GGA-PBEsol predicts that Bi$_2$In$_3$Sr$_2$ in C2/m, No. 12 has an electronic density of states near the Fermi level (within about 0.2 eV) of 0.486 states/eV per atom.